- Hg3Se2Te (space group Pmm2), Al substituting for Hg (site 4 of 4), 1 in 12: AM05 (remark: doubtful: it includes the strain energy of another functional's geometry) energy of substitution -0.74 eV
- Ni₂HfTe₃ (space group C2/m, monoclinic), (001)-oriented surface, film 14.2 angstroms in thickness: r²SCAN work function 4.69 eV
- Ag3Al5 (space group P2/m), neutral Al-on-Ag antisite (next to 5 Ag and 7 Al), 32-atom cell: HSE electronic DOS in a window of about ±0.4 eV centered on the Fermi energy 0.260 states/eV per atom
- In3GaN2As2 (space group Amm2), neutral In vacancy (site 1 of 2), 32-atom cell, from the pure elements: r²SCAN energy of formation 3.06 eV